Task: estimate the PET-MAD-S 1.6 (machine-learned potential) result for rhombohedral Pb5Sn3SeTe7 (space group R3m, No. 160).
Answer: formation energy from the elements -0.45 eV per atom